First-principles data

Mg in place of Al at the 180° domain wall on (10-10) in wurtzite AlN, the zigzag inversion boundary IDB*, charge -1, one defect per 93 Å² of wall, wall moving held flat
functional: PBEsol on r2SCAN+rVV10 geometries
remark: not checked against measurements; uncorrected for its images' field, which can attract the wall
barrier to the wall stepping through the defect in the more favourable direction: 2.780 eV
harder-direction activation barrier for a domain-wall step across the defect: 2.980 eV
overall activation energy for the domain wall to cross the defect, easier direction: 2.980 eV
ΔE_barrier for the DW to pass the defect, overall, harder direction: 3.014 eV

vacancy on the O sublattice at the 180° ferroelectric domain wall on (110) in polar orthorhombic (Pca2₁) Hf0.5Zr0.5O2, with the tetragonal pattern reversed and the polar layers in register, cations ordered in planes that alternate along c, charge +2, defect at (0.25, 0.25, 0.25) of the non-polar parent's cell, 4-fold O site, one defect per 74 Å² of wall, wall moving with oxygen crossing the cation plane
functional: PBEsol on r2SCAN+rVV10 geometries
remark: not checked against measurements; depends on the cell's width; a lower path may be missing; uncorrected for its images' field, which can attract the wall
barrier to the wall stepping through the defect in the more favourable direction: 0.498 eV
harder-direction activation barrier for a domain-wall step across the defect: 0.513 eV
overall activation energy for the domain wall to cross the defect, easier direction: 0.498 eV
ΔE_barrier for the DW to pass the defect, overall, harder direction: 0.513 eV

a vacancy of O at the 180° domain wall on (010) in polar orthorhombic (Pca21) HfO2, with the tetragonal pattern reversed and the polar layers in register, which is locally Pbca, charge +1, defect at (0.25, 0.75, 0.25) of the non-polar parent's cell, 3-fold O site, one defect per 53 Å² of wall, wall moving with oxygen crossing the cation plane
functional: HSE06 on r2SCAN+rVV10 geometries
remark: not checked against measurements; uncorrected for its images' field, which can attract the wall
barrier to the wall stepping through the defect in the more favourable direction: 0.896 eV
harder-direction activation barrier for a domain-wall step across the defect: 0.992 eV
overall activation energy for the domain wall to cross the defect, easier direction: 1.086 eV
ΔE_barrier for the DW to pass the defect, overall, harder direction: 1.087 eV

La in place of Hf at the 180° domain wall on (100) in polar orthorhombic (Pca21) HfO2, with the tetragonal pattern kept and the polar layers in register, charge -1, defect at (0.5, 0, 0.5) of the non-polar parent's cell, one defect per 51 Å² of wall, wall moving with oxygen staying in its cation tetrahedron
functional: r2SCAN+rVV10
remark: not checked against measurements; the fixed cell favours places midway through a step; depends on the cell's width; uncorrected for its images' field, which can attract the wall
barrier to the wall stepping through the defect in the more favourable direction: 0.017 eV
harder-direction activation barrier for a domain-wall step across the defect: 0.019 eV
overall activation energy for the domain wall to cross the defect, easier direction: 0.405 eV
ΔE_barrier for the DW to pass the defect, overall, harder direction: 0.408 eV

Li-site Yb at the (11-20) 180° domain boundary in R3c LiNbO3, Y-type wall, q = +2, defect at (0.25, 0.25, 0.25) in the rhombohedral cell of the paraelectric parent, 82 Å² of wall per defect
functional: LDA on r2SCAN+rVV10 geometries
remark: not checked against measurements; uncorrected for its images' field, which can attract the wall
barrier to the wall stepping through the defect in the more favourable direction: 0.125 eV
harder-direction activation barrier for a domain-wall step across the defect: 0.154 eV
overall activation energy for the domain wall to cross the defect, easier direction: 0.213 eV
ΔE_barrier for the DW to pass the defect, overall, harder direction: 0.217 eV